Compound & Symmetry & Theory & Result \\
\hline
ZrNi4Au & F-43m & r²SCAN & zirconium 4d density of states at the Fermi energy per eV per zirconium atom 0.21; nickel 3d density of states at the Fermi energy per eV per nickel atom 0.55; gold 5d density of states at the Fermi energy per eV per gold atom 0.041 \\
PdAu4Sn & C2/m & r²SCAN & palladium 4d density of states at the Fermi energy per eV per palladium atom 0.33; gold 5d density of states at the Fermi energy per eV per gold atom 0.096; tin 5s density of states at the Fermi energy per eV per tin atom 0.088; tin 5p density of states at the Fermi energy per eV per tin atom 0.46 \\
Mn3Al2Ge & Cmmm, No. 65 & r²SCAN & manganese 3d density of states at the Fermi energy per eV per manganese atom 0.59; aluminum 3p density of states at the Fermi energy per eV per aluminum atom 0.16; germanium 4s density of states at the Fermi energy per eV per germanium atom 0.013; germanium 4p density of states at the Fermi energy per eV per germanium atom 0.16 \\
ScHfCu2Sn2 & P3m1 & r²SCAN & scandium 3d density of states at the Fermi energy per eV per scandium atom 0.67; hafnium 5d density of states at the Fermi energy per eV per hafnium atom 0.90; copper 3d density of states at the Fermi energy per eV per copper atom 0.091; tin 5s density of states at the Fermi energy per eV per tin atom 0.010; tin 5p density of states at the Fermi energy per eV per tin atom 0.14 \\
MgCoIr & Imma, No. 74 & r²SCAN & cobalt 3d density of states at the Fermi energy per eV per cobalt atom 0.50; iridium 5d density of states at the Fermi energy per eV per iridium atom 0.63 \\
Sr2Ca6IrPt & Fm-3m, No. 225 & r²SCAN & strontium 4d density of states at the Fermi energy per eV per strontium atom 1.12; calcium 3d density of states at the Fermi energy per eV per calcium atom 0.40; iridium 5d density of states at the Fermi energy per eV per iridium atom 0.26; platinum 5d density of states at the Fermi energy per eV per platinum atom 0.11 \\
HfAgIn2 & P4/mmm & r²SCAN & hafnium 5d density of states at the Fermi energy per eV per hafnium atom 0.92; silver 4d density of states at the Fermi energy per eV per silver atom 0.053; indium 5s density of states at the Fermi energy per eV per indium atom 0.055; indium 5p density of states at the Fermi energy per eV per indium atom 0.27 \\
Y3PdPt2Sn3 & P-62m, No. 189 & r²SCAN & yttrium 4d density of states at the Fermi energy per eV per yttrium atom 0.36; palladium 4d density of states at the Fermi energy per eV per palladium atom 0.14; platinum 5d density of states at the Fermi energy per eV per platinum atom 0.15; tin 5s density of states at the Fermi energy per eV per tin atom 0.036; tin 5p density of states at the Fermi energy per eV per tin atom 0.20 \\